Computed values

compound, symmetry, functional, magnetic moment [μ_B/atom]
copper platinum fluoride CuPtF6, "Cc, monoclinic", DFT-r2SCAN, 0.1
Sr5Sn2Bi2, Cmce, r2SCAN+rVV10, 0.0